DFT results

compound & space group & system & theory & remark & result \\
\hline
4H-SiC & P63mc, No. 186 & S incorporated on the C sublattice, ground-state configuration in each charge state & HSE06 & not checked against measurements & lowest principal value of the elastic dipole (positive if it expands the crystal) (charge +1, Fermi level at the valence band top) 10.9 eV; middle principal value of the elastic dipole (positive if it expands the crystal) (charge +1, Fermi level at the valence band top) 15.7 eV; highest principal value of the elastic dipole (positive if it expands the crystal) (charge +1, Fermi level at the valence band top) 17.4 eV \\
o-HfO2 & Pca21, No. 29 & B at an interstitial site, in the most stable geometry along its diffusion pathway & HSE06 & a rival form or path lies close; not checked against measurements & lowest principal value of the elastic dipole (positive if it expands the crystal) (charge +3, Fermi level at the valence band top) 2.0 eV; middle principal value of the elastic dipole (positive if it expands the crystal) (charge +3, Fermi level at the valence band top) 15.0 eV; highest principal value of the elastic dipole (positive if it expands the crystal) (charge +3, Fermi level at the valence band top) 20.1 eV \\
2H-AlN & - & Pd incorporated on the Al sublattice, ground-state configuration in each charge state & r2SCAN & not checked against measurements & lowest principal value of the elastic dipole (positive if it expands the crystal) (charge 0) 9.1 eV; middle principal value of the elastic dipole (positive if it expands the crystal) (charge 0) 9.1 eV; highest principal value of the elastic dipole (positive if it expands the crystal) (charge 0) 10.0 eV \\
θ-Al2O3 & C2/m, No. 12 & Ge at an interstitial site, in the most stable geometry along its diffusion pathway & HSE06 & not checked against measurements & lowest principal value of the elastic dipole (positive if it expands the crystal) (charge 0) 11.6 eV; middle principal value of the elastic dipole (positive if it expands the crystal) (charge 0) 25.5 eV; highest principal value of the elastic dipole (positive if it expands the crystal) (charge 0) 48.0 eV \\
InGaZnO4 & P2/m, No. 10 & Au incorporated on the Ga sublattice, ordered-cation model, ground-state structure for each q & r2SCAN & the supercell may bias an open shell's anisotropy; not checked against measurements & lowest principal value of the elastic dipole (positive if it expands the crystal) (charge +1, Fermi level at the valence band top) 6.6 eV; middle principal value of the elastic dipole (positive if it expands the crystal) (charge +1, Fermi level at the valence band top) 11.1 eV; highest principal value of the elastic dipole (positive if it expands the crystal) (charge +1, Fermi level at the valence band top) 13.3 eV \\
diamond cubic Si & - & defect pair of a substitutional Bi impurity and a Si vacancy, in the most stable geometry along its diffusion pathway & r2SCAN & this method missed its lab check & lowest principal value of the elastic dipole (positive if it expands the crystal) (charge -1, Fermi level at the valence band top) -0.9 eV; middle principal value of the elastic dipole (positive if it expands the crystal) (charge -1, Fermi level at the valence band top) -0.6 eV; highest principal value of the elastic dipole (positive if it expands the crystal) (charge -1, Fermi level at the valence band top) -0.6 eV \\
wurtzite GaN & - & defect pair of B incorporated on the Ga sublattice and a N self-interstitial, ground-state configuration in each charge state & r2SCAN & not checked against measurements & lowest principal value of the elastic dipole (positive if it expands the crystal) (charge 0) -9.9 eV; middle principal value of the elastic dipole (positive if it expands the crystal) (charge 0) -7.1 eV; highest principal value of the elastic dipole (positive if it expands the crystal) (charge 0) 12.0 eV \\